WCl5 adsorbed on W(110) | rev-vdW-DF2 (remark: some starts fell apart, so it may be short-lived) | shortest adsorbate-surface W-W bond length: 2.71 angstrom | d(Cl_ads–W_surf), shortest: 2.44 angstrom | longest W–Cl bond in the adsorbed species: 2.58 angstrom